Simulation summary

ZrSi2 in Cmcm, orthorhombic, Zr interstitial (Zr_i), in an open site, not as a dumbbell, lowest such form found | PBEsol + dilute-defect thermodynamics (remark: not checked against measurements) | effective defect formation energy E_f,eff from the local Arrhenius slope of concentration at 300 °C, stoichiometric compound: 6.26 eV | effective formation energy at 300 °C with 0.2 at.% excess Si: 7.46 eV | effective formation energy at 300 °C with 0.2 at.% excess Zr: 3.74 eV
ZrAl in Cmcm, orthorhombic, antisite Zr on the Al sublattice (Zr_Al) | PBEsol + dilute-defect thermodynamics (remark: not checked against measurements) | effective defect formation energy E_f,eff from the local Arrhenius slope of concentration at 300 °C, stoichiometric compound: 1.16 eV | effective formation energy at 300 °C with 0.2 at.% excess Al: 2.31 eV | effective formation energy at 300 °C with 0.2 at.% excess Zr: 0.00 eV
TiSi2 in Cmcm, orthorhombic, antisite–interstitial pair (Ti_Si + Si_i), lowest such form found | RPBE + dilute-defect thermodynamics (remark: not checked against measurements) | effective defect formation energy E_f,eff from the local Arrhenius slope of concentration at 300 °C, stoichiometric compound: 5.44 eV | effective formation energy at 300 °C with 0.2 at.% excess Si: 6.25 eV | effective formation energy at 300 °C with 0.2 at.% excess Ti: 3.92 eV
HfSi in Pnma, orthorhombic, Si-site vacancy (V_Si) | r2SCAN + dilute-defect thermodynamics (remark: this method missed its lab check on diffusion in compounds) | effective defect formation energy E_f,eff from the local Arrhenius slope of concentration at 300 °C, stoichiometric compound: 2.26 eV | effective formation energy at 300 °C with 0.2 at.% excess Hf: 0.00 eV | effective formation energy at 300 °C with 0.2 at.% excess Si: 3.99 eV
PdAl in P213, Al on Pd's site paired with interstitial Pd, lowest such form found | r2SCAN + dilute-defect thermodynamics (remark: not checked against measurements) | effective defect formation energy E_f,eff from the local Arrhenius slope of concentration at 300 °C, stoichiometric compound: 3.74 eV | effective formation energy at 300 °C with 0.2 at.% excess Al: 2.96 eV | effective formation energy at 300 °C with 0.2 at.% excess Pd: 4.53 eV
NiSi in Pnma, orthorhombic, antisite–interstitial pair (Si_Ni + Ni_i), lowest such form found | RPBE + dilute-defect thermodynamics (remark: not checked against measurements) | effective defect formation energy E_f,eff from the local Arrhenius slope of concentration at 300 °C, stoichiometric compound: 2.59 eV | effective formation energy at 300 °C with 0.2 at.% excess Ni: 3.37 eV | effective formation energy at 300 °C with 0.2 at.% excess Si: 1.49 eV
Re2Al in I4/mmm, tetragonal, Al interstitial (Al_i), in an open site, not as a dumbbell, lowest such form found | PBEsol + dilute-defect thermodynamics (remark: not checked against measurements) | effective defect formation energy E_f,eff from the local Arrhenius slope of concentration at 300 °C, stoichiometric compound: 7.42 eV | effective formation energy at 300 °C with 0.2 at.% excess Al: 6.48 eV | effective formation energy at 300 °C with 0.2 at.% excess Re: 8.36 eV
NbSi2 in P6_222, hexagonal, Si-site vacancy (V_Si) | PBEsol + dilute-defect thermodynamics (remark: the same calculation in r2SCAN missed its lab check on diffusion in compounds) | effective defect formation energy E_f,eff from the local Arrhenius slope of concentration at 300 °C, stoichiometric compound: 2.50 eV | effective formation energy at 300 °C with 0.2 at.% excess Nb: 1.38 eV | effective formation energy at 300 °C with 0.2 at.% excess Si: 3.58 eV
Mo3Al in Pm-3n, cubic, Mo interstitial (Mo_i), in an open site, not as a dumbbell, lowest such form found | r2SCAN + dilute-defect thermodynamics (remark: not checked against measurements) | effective defect formation energy E_f,eff from the local Arrhenius slope of concentration at 300 °C, stoichiometric compound: 7.68 eV | effective formation energy at 300 °C with 0.2 at.% excess Al: 8.02 eV | effective formation energy at 300 °C with 0.2 at.% excess Mo: 7.34 eV
CuAl2 in I4/mcm, Cu vacancy | PBEsol + dilute-defect thermodynamics (remark: the same calculation in r2SCAN missed its lab check on diffusion in compounds) | effective defect formation energy E_f,eff from the local Arrhenius slope of concentration at 300 °C, stoichiometric compound: 0.84 eV | effective formation energy at 300 °C with 0.2 at.% excess Al: 0.38 eV | effective formation energy at 300 °C with 0.2 at.% excess Cu: 1.30 eV
Al3Ti in I4/mmm, tetragonal, Ti-site vacancy (V_Ti), D022 structure | r2SCAN + dilute-defect thermodynamics (remark: this method missed its lab check on diffusion in compounds; uses lower magnetic states in which it wasn't relaxed) | effective defect formation energy E_f,eff from the local Arrhenius slope of concentration at 300 °C, stoichiometric compound: 1.49 eV | effective formation energy at 300 °C with 0.2 at.% excess Al: 0.48 eV | effective formation energy at 300 °C with 0.2 at.% excess Ti: 2.49 eV
Cu2Al3 in P-3m1, trigonal, Al-site vacancy (V_Al), site of multiplicity 2 and symmetry 3m. | r2SCAN + dilute-defect thermodynamics (remark: this method missed its lab check on diffusion in compounds) | effective defect formation energy E_f,eff from the local Arrhenius slope of concentration at 300 °C, stoichiometric compound: 0.75 eV | effective formation energy at 300 °C with 0.2 at.% excess Al: 0.85 eV | effective formation energy at 300 °C with 0.2 at.% excess Cu: 0.69 eV
VSi2 in P6_222, hexagonal, vanadium interstitial, in an open site, not as a dumbbell, lowest such form found | RPBE + dilute-defect thermodynamics (remark: not checked against measurements) | effective defect formation energy E_f,eff from the local Arrhenius slope of concentration at 300 °C, stoichiometric compound: 5.33 eV | effective formation energy at 300 °C with 0.2 at.% excess Si: 7.25 eV | effective formation energy at 300 °C with 0.2 at.% excess V: 4.05 eV
Pt2Si in I4/mmm, tetragonal, antisite Si on the Pt sublattice (Si_Pt) | r2SCAN + dilute-defect thermodynamics (remark: not checked against measurements) | effective defect formation energy E_f,eff from the local Arrhenius slope of concentration at 300 °C, stoichiometric compound: 2.88 eV | effective formation energy at 300 °C with 0.2 at.% excess Pt: 4.62 eV | effective formation energy at 300 °C with 0.2 at.% excess Si: -0.02 eV
YSi in Cmcm, orthorhombic, Si-site vacancy (V_Si) | RPBE + dilute-defect thermodynamics (remark: the same calculation in r2SCAN missed its lab check on diffusion in compounds) | effective defect formation energy E_f,eff from the local Arrhenius slope of concentration at 300 °C, stoichiometric compound: 1.92 eV | effective formation energy at 300 °C with 0.2 at.% excess Si: 3.18 eV | effective formation energy at 300 °C with 0.2 at.% excess Y: 0.00 eV
OsAl in Pm-3m, cubic, Al interstitial (Al_i), Al-Al dumbbell on Al's site, oriented about ⟨110⟩ | r2SCAN + dilute-defect thermodynamics (remark: not checked against measurements; uses lower magnetic states in which it wasn't relaxed) | effective defect formation energy E_f,eff from the local Arrhenius slope of concentration at 300 °C, stoichiometric compound: 5.88 eV | effective formation energy at 300 °C with 0.2 at.% excess Al: 5.38 eV | effective formation energy at 300 °C with 0.2 at.% excess Os: 6.39 eV
PtAl in P213, Pt on Al's site | RPBE + dilute-defect thermodynamics (remark: not checked against measurements) | effective defect formation energy E_f,eff from the local Arrhenius slope of concentration at 300 °C, stoichiometric compound: 1.40 eV | effective formation energy at 300 °C with 0.2 at.% excess Al: 3.57 eV | effective formation energy at 300 °C with 0.2 at.% excess Pt: 0.00 eV
Zr2Si in I4/mcm, Si on Zr's site | RPBE + dilute-defect thermodynamics (remark: not checked against measurements) | effective defect formation energy E_f,eff from the local Arrhenius slope of concentration at 300 °C, stoichiometric compound: 2.30 eV | effective formation energy at 300 °C with 0.2 at.% excess Si: 0.00 eV | effective formation energy at 300 °C with 0.2 at.% excess Zr: 5.50 eV
Cu3Al in Pmmn, orthorhombic, antisite Al on the Cu sublattice (Al_Cu), site of multiplicity 4 and symmetry m.., with the a axis shorter than b | r2SCAN + dilute-defect thermodynamics (remark: not checked against measurements) | effective defect formation energy E_f,eff from the local Arrhenius slope of concentration at 300 °C, stoichiometric compound: 0.36 eV | effective formation energy at 300 °C with 0.2 at.% excess Al: 0.01 eV | effective formation energy at 300 °C with 0.2 at.% excess Cu: 0.71 eV
RuAl in Pm-3m, Ru vacancy | PBEsol + dilute-defect thermodynamics (remark: the same calculation in r2SCAN missed its lab check on diffusion in compounds; uses lower magnetic states in which it wasn't relaxed) | effective defect formation energy E_f,eff from the local Arrhenius slope of concentration at 300 °C, stoichiometric compound: 1.58 eV | effective formation energy at 300 °C with 0.2 at.% excess Al: 1.01 eV | effective formation energy at 300 °C with 0.2 at.% excess Ru: 2.16 eV
ScAl in Pm-3m, cubic, Sc interstitial (Sc_i), Sc-Sc dumbbell on Sc's site, oriented about ⟨101⟩ | RPBE + dilute-defect thermodynamics (remark: not checked against measurements) | effective defect formation energy E_f,eff from the local Arrhenius slope of concentration at 300 °C, stoichiometric compound: 3.96 eV | effective formation energy at 300 °C with 0.2 at.% excess Al: 4.48 eV | effective formation energy at 300 °C with 0.2 at.% excess Sc: 3.62 eV
Ti5Si3 in P6_3/mcm, hexagonal, Ti-site vacancy (V_Ti), site of multiplicity 4 and symmetry 3.2 | r2SCAN + dilute-defect thermodynamics (remark: this method missed its lab check on diffusion in compounds; uses lower magnetic states in which it wasn't relaxed) | effective defect formation energy E_f,eff from the local Arrhenius slope of concentration at 300 °C, stoichiometric compound: 2.67 eV | effective formation energy at 300 °C with 0.2 at.% excess Si: 1.71 eV | effective formation energy at 300 °C with 0.2 at.% excess Ti: 3.27 eV
NiSi2 in Fm-3m, Ni on Si's site | RPBE + dilute-defect thermodynamics (remark: not checked against measurements; which defect holds an off-stoichiometry is unsure) | effective defect formation energy E_f,eff from the local Arrhenius slope of concentration at 300 °C, stoichiometric compound: 0.94 eV | effective formation energy at 300 °C with 0.2 at.% excess Ni: 0.00 eV | effective formation energy at 300 °C with 0.2 at.% excess Si: 1.99 eV
Ni5Al3 in Cmmm, orthorhombic, Ni interstitial (Ni_i), Ni-Ni dumbbell on Ni's site, oriented about ⟨010⟩, with the a axis shorter than b | PBEsol + dilute-defect thermodynamics (remark: not checked against measurements) | effective defect formation energy E_f,eff from the local Arrhenius slope of concentration at 300 °C, stoichiometric compound: 3.69 eV | effective formation energy at 300 °C with 0.2 at.% excess Al: 3.86 eV | effective formation energy at 300 °C with 0.2 at.% excess Ni: 3.53 eV
CuAl in C2/m, monoclinic, antisite–interstitial pair (Al_Cu + Cu_i), lowest such form found, cell with β = 125° | r2SCAN + dilute-defect thermodynamics (remark: not checked against measurements) | effective defect formation energy E_f,eff from the local Arrhenius slope of concentration at 300 °C, stoichiometric compound: 0.89 eV | effective formation energy at 300 °C with 0.2 at.% excess Al: 0.63 eV | effective formation energy at 300 °C with 0.2 at.% excess Cu: 1.11 eV
Al3Hf in I4/mmm, tetragonal, antisite Al on the Hf sublattice (Al_Hf), D022 structure | RPBE + dilute-defect thermodynamics (remark: not checked against measurements) | effective defect formation energy E_f,eff from the local Arrhenius slope of concentration at 300 °C, stoichiometric compound: 1.95 eV | effective formation energy at 300 °C with 0.2 at.% excess Al: 0.00 eV | effective formation energy at 300 °C with 0.2 at.% excess Hf: 2.93 eV
Al5W in P6_322, hexagonal, Al-site vacancy (V_Al), site of multiplicity 6 and symmetry .2. | RPBE + dilute-defect thermodynamics (remark: the same calculation in r2SCAN missed its lab check on diffusion in compounds) | effective defect formation energy E_f,eff from the local Arrhenius slope of concentration at 300 °C, stoichiometric compound: 1.29 eV | effective formation energy at 300 °C with 0.2 at.% excess Al: 1.50 eV | effective formation energy at 300 °C with 0.2 at.% excess W: 1.01 eV
Ru2Si in Pnma, orthorhombic, antisite Ru on the Si sublattice (Ru_Si) | r2SCAN + dilute-defect thermodynamics (remark: not checked against measurements) | effective defect formation energy E_f,eff from the local Arrhenius slope of concentration at 300 °C, stoichiometric compound: 1.06 eV | effective formation energy at 300 °C with 0.2 at.% excess Ru: 0.00 eV | effective formation energy at 300 °C with 0.2 at.% excess Si: 2.13 eV
Al2Ca in Fd-3m, cubic, Ca-site vacancy (V_Ca) | RPBE + dilute-defect thermodynamics (remark: the same calculation in r2SCAN missed its lab check on diffusion in compounds) | effective defect formation energy E_f,eff from the local Arrhenius slope of concentration at 300 °C, stoichiometric compound: 1.35 eV | effective formation energy at 300 °C with 0.2 at.% excess Al: 0.55 eV | effective formation energy at 300 °C with 0.2 at.% excess Ca: 2.47 eV
Pt2Al3 in P-3m1, Al on Pt's site | r2SCAN + dilute-defect thermodynamics (remark: not checked against measurements) | effective defect formation energy E_f,eff from the local Arrhenius slope of concentration at 300 °C, stoichiometric compound: 1.84 eV | effective formation energy at 300 °C with 0.2 at.% excess Al: 0.00 eV | effective formation energy at 300 °C with 0.2 at.% excess Pt: 4.32 eV
Mo5Si3 in I4/mcm, tetragonal, Si-site vacancy (V_Si), site of multiplicity 8 and symmetry m.2m | RPBE + dilute-defect thermodynamics (remark: the same calculation in r2SCAN missed its lab check on diffusion in compounds) | effective defect formation energy E_f,eff from the local Arrhenius slope of concentration at 300 °C, stoichiometric compound: 1.96 eV | effective formation energy at 300 °C with 0.2 at.% excess Mo: 1.33 eV | effective formation energy at 300 °C with 0.2 at.% excess Si: 2.95 eV
Pd2Si in P-62m, hexagonal, Si-site vacancy (V_Si), site of multiplicity 2 and symmetry -6.. | RPBE + dilute-defect thermodynamics (remark: the same calculation in r2SCAN missed its lab check on diffusion in compounds; the crystal distorts easily, so it may depend on the cell) | effective defect formation energy E_f,eff from the local Arrhenius slope of concentration at 300 °C, stoichiometric compound: 1.32 eV | effective formation energy at 300 °C with 0.2 at.% excess Pd: 0.35 eV | effective formation energy at 300 °C with 0.2 at.% excess Si: 1.86 eV